Simulation summary

Nb3Br8 (R-3m)
functional: SCAN
remark: in its own antiferromagnetic order
net magnetic moment: 0.00 μB per atom